- Li3BiMg2O6 (C2/m): r²SCAN shifted to the HSE06 gap refractive index at 589 nm (nearly perpendicular to the ab plane) 1.89, refractive index at 589 nm (along b) 1.96, refractive index at 589 nm (at 5° from a) 1.96
- YCu2Sb2O4S2 (No. 139), 121Sb Mössbauer parameters: r²SCAN+rVV10 isomer shift against InSb (Sb) -5.89 mm/s, quadrupole coupling (Sb) 8.01 mm/s, field gradient Vzz (Sb) -18.3 ×10²¹ V/m², field gradient's asymmetry (Sb) 0.00
- Rb2ThI2Cl4 (I4/mmm): r²SCAN shifted to the HSE06 gap + SOC refractive index at long wavelengths 1.78, electronic permittivity 3.17, refractive index at 589 nm 1.82, birefringence at long wavelengths 0.060, birefringence at 589 nm 0.073, Abbe number 28
- Y3CoBi (P21/m): r²SCAN+rVV10 resistivity times mean free path along worst axis 64.0 ×10⁻¹⁶ Ω m², spin polarisation of current 58 %
- ScIrAl (Pnma): r2SCAN mean Bader charge (Sc) 1.62 e, mean Bader charge (Ir) -3.33 e, mean Bader charge (Al) 1.71 e
- MgZn4Te5 (No. 156): r²SCAN+rVV10 electron density of states mass 0.14 m_e, effective density of conduction states at 300 K 1.3e+18 per cm³, distance to the next conduction band 0.04 eV, hole mass 0.96 m_e, hole density of states mass 1.3 m_e, effective density of valence states at 300 K 3.7e+19 per cm³
- Sc3SiC (No. 221): r2SCAN absorption of a small sphere in water (400 to 700 nm) 12 μm²/μm³, absorption of a small sphere in water (700 to 1350 nm) 3.6 μm²/μm³
- Li(NH3)I (No. 36): r²SCAN+rVV10 field gradient Vzz (Li) -0.23 ×10²¹ V/m², field gradient's asymmetry (Li) 0.00, quadrupole coupling size (Li) 0.223 MHz, highest NQR line (Li) 0.111 MHz, field gradient Vzz (N) -7.26 ×10²¹ V/m², field gradient's asymmetry (N) 0.02
- Ca8RuIn2 (No. 12): r2SCAN net magnetic moment 0.00 μB/atom
- Rb2MgGeBr6 (No. 225): r2SCAN r2SCAN gap without the coupling 2.73 eV
- Rb6I5Cl (No. 12): r²SCAN+rVV10 nearest neighbours (Rb–Cl) 3.39 Å, nearest neighbours (Rb–I) 3.59 Å
- Sn2(SO4)3 (R-3): r2SCAN volume 15.1 Å³/atom